DFT results

Task: estimate the r²SCAN on r²SCAN+rVV10 geometries result for the adsorbed product of the step (O)2HfCl2* + H2O → (O)2HfCl(OH)* + HCl (earlier: HfCl4 binds at O-H and loses Cl as HCl, then the grafted group loses Cl as HCl to another O-H) on amorphous SiO<sub>2</sub> surface with OH at an areal density of 4.1 nm⁻² (θ = 0.69 nm⁻²) (remark: one small patch, and a learned potential made the glass; the surface is metastable, as it has a lower form; the product may have lower forms).
Answer: ΔE<sub>vac</sub> relative to the adsorbate-free surface -0.06 eV

Task: estimate the r²SCAN on r²SCAN+rVV10 geometries result for reacted AlHMe2 (inserted into a surface Si-Si bond) on dimerized Si(100) (2×1) with a monolayer of H, one on each dimer atom (θ = 0.85 nm⁻²) (remark: other products may be lower).
Answer: ΔE<sub>vac</sub> relative to the adsorbate-free surface -0.01 eV

Task: estimate the r²SCAN on r²SCAN+rVV10 geometries result for intact adsorbed AlBr3 on hydroxylated α-Al<sub>2</sub>O<sub>3</sub> (0001) facet with bridge-bonded OH at a surface concentration of 15.3/nm² (θ = 0.73 nm⁻²).
Answer: ΔE<sub>vac</sub> relative to the adsorbate-free surface 2.12 eV